Computed values

compound; space group; system; functional; remark; result; measured
CoNi2; C2/m; -; PET-OMat-S (machine-learned potential); -; "G_H 98.15 GPa; E_Hill 250.5 GPa; Poisson's ratio ν_H in the Hill approximation 0.276; longitudinal sound velocity v_l (polycrystalline) 5.918 km/s; transverse acoustic velocity v_T in polycrystalline form 3.292 km/s; elastic Debye temperature θ_D 494.1 K"; -
Cd2SnCuS4; Imm2; -; rev-vdW-DF2; -; theoretical band gap 0.0 eV; -
In2AlGa5P6Bi2; Pm; -; PET-MAD-S 1.6 (machine-learned potential); -; E_f -0.3 eV atom⁻¹; -
Ca3In2O6; I4/mmm; -; DD-PBE0; -; theoretical band gap 2.9 eV; -
LuNi2TaO6; R3; -; PBEsol; doubtful; conduction-band effective mass 3.21 m_e; -
Mg6GeO8; Fm-3m; -; HSE06; -; E_f -2.7 eV atom⁻¹; -
CdAs2; I4122; -0.8% biaxial strain in the (100) plane; HLE17; -; conduction-band effective mass 0.11 m_e; unstrained CdAs2 (I4122): electron mass = 0.2 m_e
LaLu5Ru4Ni2; I4/mmm; -; PET-OMat-S (machine-learned potential); -; E_f -0.4 eV atom⁻¹; -